Calculated properties

PET-OMat-S (machine-learned potential) run on Cu3Al2GaTe6 in P31m finished: formation energy = -0.26 eV per atom
SCAN+rVV10 run on Mg3Ir2RhIn3 in P-62m (remark: doubtful: it includes the strain energy of another functional's geometry) finished: formation energy = -0.39 eV per atom
N12 run on Ba4Nb2O9 in P63/m finished: formation energy = -2.87 eV per atom
DFT-r2SCAN run on Sc4Cu5Ag in Amm2 finished: formation energy = -0.24 eV per atom
SevenNet-l3i5 (machine-learned potential) run on NbAl2W12 in I4/m finished: formation energy = -0.03 eV per atom
DFT-r2SCAN run on Sn6Te3Se2 in C2/m finished: formation energy = -0.17 eV per atom
DFT (LDA) run on In5N3P2 in R3m (remark: doubtful: it includes the strain energy of another functional's geometry) finished: formation energy = -0.05 eV per atom
MS-B86bl run on Sn3Ge2Si7 in Cm (remark: doubtful: it includes the strain energy of another functional's geometry) finished: formation energy = 0.13 eV per atom
DFT-PBEsol run on BeZnS2 in Pna21 finished: formation energy = -0.96 eV per atom
DFT-r2SCAN run on La5YAs6 in C2/m finished: formation energy = -1.83 eV per atom
mBEEF run on NbCoSi in P-62m (remark: doubtful: it includes the strain energy of another functional's geometry) finished: formation energy = -0.56 eV per atom
DFT-HSE06 run on HfZr3Ti4N8 in R3m finished: formation energy = -1.78 eV per atom